Computed values

| Crystal | System | Method | Remark | ⟨E⟩ − E_VBM of the lowest minority-spin Ti d conduction-band level [eV] | Lower edge of the lowest minority-spin Ti d band in the conduction band relative to the VBM [eV] | top of the lowest titanium d level, minority spin, in the conduction band, above the valence band edge [eV] | Occupancy of the lowest-energy minority-spin Ti d-like state in the CB [%] | PDOS weight on Ti of the lowest minority-spin Ti-d conduction-band level [%] |
|---|---|---|---|---|---|---|---|---|
| Ti-doped α-Ga₂O₃ (R-3c) with 3.12% of the Ga sites substituted (1.3×10²¹ cm⁻³) | periodic array of neutral dopants, undoped r2SCAN lattice, site symmetry 1, no SOC | r²SCAN | not checked against measurements; another form is close in energy, and other methods may prefer it; dopant states pin the Fermi level, so the carrier count is an estimate | 5.22 | 5.11 | 5.33 | 0.0 | 78 |